Calculations on an aluminum–calcium defect pair (Al<sub>Y</sub>–Ca<sub>Y</sub>) in C-type Y<sub>2</sub>O<sub>3</sub> (charge 0, spin 1/2, on the Y site with 6 O at a mean 2.28 Å and the Y site with 6 O at a mean 2.28 Å, about C1 symmetry, nucleus: Y with 6 O at 2.24 to 2.35 Å, 5.0 Å from the atom with the most spin) with PBEsol on HSE06 geometries (remark: a lower, rearranged state exists) yield a N↑ − N↓ in the atom's Voronoi cell of 0.002 electrons.
With rev-vdW-DF2, we obtain for the surface reaction CHCHC(a) → CCHC(a) + H(a) on the Si termination of HfSi(210) (unit cell axes b < c < a) a d(C–H) at the transition state for the bond being cleaved of 1.62 Å, a magnitude of the TS imaginary frequency with the slab atoms held fixed of 1032 1/cm, a net QTAIM charge on the adsorbate in the transition state of -2.73 e and a ZPE difference between transition state and initial state of -0.16 eV.
With r2SCAN, we obtain for MgZnO2 (Pmc21) with Mo on 3.12% of the Zn sites (6.6×10²⁰ cm⁻³) (ordered alloy, periodic array of neutral dopants, at the undoped r2SCAN lattice, site symmetry 1, no spin-orbit coupling) (remark: not checked against measurements; another form is close in energy, and other methods may prefer it) a doping-induced valence band edge shift (aligned at the host cores) of -0.012 eV, a spectral weight retained by the valence band edge of 90 %, a Mo character of the VBM of 0.0 %, a minority-spin VBM minus majority-spin VBM of 0.003 eV, an E<sub>C</sub>(doped) − E<sub>C</sub>(undoped) with the host cores aligned of -0.086 eV and an unfolded spectral weight of the conduction band minimum of 58 %.
Calculations on the gas-phase reaction Sc(OMe)3 → Sc(OMe)2 + OMe with PBE0-D3(BJ) (remark: not checked against measurements) yield a reaction entropy at a temperature of 298 K and a pressure of 1 bar of 160 J/(mol K).
With LAK ΔSCF on r2SCAN geometries, we obtain for a Zn atom (neighbours O at 1.93, 2.02 and 2.06 Å; H at 1.63 Å; nearest metal Zn at 3.20 Å; 1.63 Å from the defect) at an O vacancy holding one H (charge -1; as H on metal; the missing O was bonded to 2 In and 2 Zn; nearest metals Zn at 1.7 Å, In at 1.9 Å, Zn at 2.2 Å, In at 2.4 Å and Zn at 3.3 Å) in amorphous In-Ga-Zn-O (In:Ga:Zn = 3:1:1) (remark: not checked against measurements; a learned potential made the glass; it may ionize in a larger cell; metals trap two of the electrons, and in HSE06 such forms are almost never as stable as charge +1; without the cell's charged background, about 0.2 eV higher per unit of positive charge) a Zn 2p chemical shift in binding energy, referenced to the average of all Zn sites in the defect-free film of 0.14 eV.
Calculations on the gas-phase dissociative ionization e⁻ + LaEt2(OH) → LaEt(OH) + C2H5⁺ + 2 e⁻ with r2SCAN-D4//ωB97X-D3(BJ) (remark: not checked against measurements) yield a thermochemical threshold at 0 K of 10.57 eV.
With LAK ΔSCF on r2SCAN geometries, we obtain for a Ga atom (with a share of the trapped electrons; neighbours O at 1.89, 1.94 and 1.95 Å; nearest metal Ga at 2.49 Å; 2.39 Å from the defect) at interstitial H (charge -1; as a hydroxyl; nearest metals Ga at 2.4 Å, Ga at 2.5 Å, Ga at 2.6 Å, Ga at 2.6 Å and Ga at 2.9 Å) in Ga-Zn-O in the amorphous phase (Ga:Zn at. ratio 5:1) (remark: not checked against measurements; a learned potential made the glass; metals trap two of the electrons; includes a lasting rearrangement of the glass; without the cell's charged background, about 0.2 eV higher per unit of positive charge) a Ga 2p chemical shift in binding energy, referenced to the average of all Ga sites in the defect-free film of -0.13 eV.
With detailed balance with unit sticking on r2SCAN+rVV10//rev-vdW-DF2, we obtain for the cyclic adsorbate cyclo[CH(CH<sub>2</sub>CH<sub>3</sub>)CH<sub>2</sub>CH<sub>2</sub>CH<sub>2</sub>CH<sub>2</sub>] on a Rh(100) slab (remark: the same calculation in rev-vdW-DF2 missed its lab check on binding energies) a log10 k<sub>des</sub> (s⁻¹) at 200 °C of 4.7, a log10 k<sub>des</sub> (s⁻¹) at 300 °C of 6.8 and a log10 k<sub>des</sub> (s⁻¹) at 400 °C of 8.2.
With PBE0-D3(BJ)//ωB97X-D3(BJ), we obtain for the reactant complex of the gas-phase protolysis PtF6 + N2H4 → Pt(NH2NH)F5 + HF (triplet) (remark: not checked against measurements; strong spin-orbit coupling is left out) a 298 K enthalpy referenced to the isolated reactants of -323.8 kJ mol⁻¹.
With rev-vdW-DF2, we obtain for a single Cl atom adsorbed on a suspended 2H-WTe<sub>2</sub> monolayer (remark: not checked against measurements) a neutral-state formation energy with gaseous Cl<sub>2</sub> as the reference phase of -0.17 eV.
Calculations on oxygen vacancy near the interface of germanium (001) with SiO<sub>2</sub> (0.4 Å into the Ge from interface 2, at a site bonded to 2 Ge) with HISS (remark: one site in one model; the same calculation in HSE06 missed its lab check) yield an effective U for charge state -1 of -1.40 eV.
With r2SCAN on r2SCAN+rVV10 geometries, we obtain for the reaction Si-O + H2 → Si-H + H-O of one molecule with one Si-O bond in x = 1.5 composition of a-SiOₓ modeled by Si<sub>44</sub>O<sub>66</sub> (mean over 3 typical bonds) (remark: the same calculation in r2SCAN+rVV10 missed its lab check on reaction energies; the glass is a bond-switching model; at some sites the attacked bond doesn't fully break) an energy of reaction from the separated gas molecule and glass, negative when energetically favored of 1.77 eV.